Calculated properties

Q: What does binary-encounter-Bethe (BEB) theory on G0W0 levels//ωB97X-D3(BJ) give for gaseous SnMe(CF3) (name: methyl(trifluoromethyl)tin) (remark: not checked against measurements)?
A: The Maxwellian EII rate coefficient at kT_e = 2 eV is 3.3e-16 m³/s, the Maxwellian EII rate coefficient at kT_e = 3 eV is 2.4e-15 m³/s, the Maxwellian EII rate coefficient at kT_e = 5 eV is 1.5e-14 m³/s and the Maxwellian EII rate coefficient at kT_e = 10 eV is 7.7e-14 m³/s.

Q: What does binary-encounter-Bethe (BEB) theory on G0W0 levels//ωB97X-D3(BJ) give for gaseous Ni(CO)3(SMe2) (name: tricarbonyl(dimethyl sulfide)nickel) (remark: not checked against measurements)?
A: The Maxwellian EII rate coefficient at kT_e = 2 eV is 7.9e-16 m³/s, the Maxwellian EII rate coefficient at kT_e = 3 eV is 4.8e-15 m³/s, the Maxwellian EII rate coefficient at kT_e = 5 eV is 2.7e-14 m³/s and the Maxwellian EII rate coefficient at kT_e = 10 eV is 1.4e-13 m³/s.